Simulation summary

gas-phase protolysis Pt(CH3)3Cp + HI → Pt(CH3)2CpI + CH4
functional: ωB97X-D3(BJ)
Pt-I distance (new bond, first product): 2.58 Å
Pt–I Mayer bond order in the first product (new bond): 0.82
Hirshfeld partial charge on the Pt atom of the first product: 0.45 e
H-C distance (new bond, second product): 1.10 Å
H-C Mayer BO (bond formed, product 2): 1.00